{"compound": "3C-SiC", "space_group": "F-43m", "system": "+1.2% uniaxial strain along [001]", "method": "DFT (PBEsol)", "total (electronic + ionic) dielectric constant": 10.4, "measured": "unstrained SiC (3C, F-43m): static permittivity = 10"}
{"compound": "MoVN2", "space_group": "P4/mmm", "system": "on the lattice of ZrVN2", "method": "WC", "DOS within ~0.2 eV of EF [states/eV per atom]": 0.915, "mean carrier speed at the Fermi energy [10⁵ m/s]": 3.273}